Computed values

Formula, Symmetry, Method, Remark, "κph anisotropy ratio (max/min, 300 K, r2SCAN-BTE)", "Lattice thermal conductivity along the least conductive direction at 300 K (BTE, r2SCAN) [W/(m K)]", "Average κL (r2SCAN, 300 K) [W/(m K)]"
GdSiBO5, #14, Boltzmann equation in r²SCAN, without scattering by spins, 1.30, 5.30, 6.1